DFT results

CsSbS2 [P21/c], hole-type charge carriers
functional: r2SCAN+SOC
thermopower at 300 K for a doping level of 1e+18 cm⁻³: 700 uV/K
thermopower at 300 K for a doping level of 1e+19 cm⁻³: 502 uV/K
thermopower at 300 K for a doping level of 1e+20 cm⁻³: 310 uV/K
thermopower at 300 K for a doping level of 1e+21 cm⁻³: 133 uV/K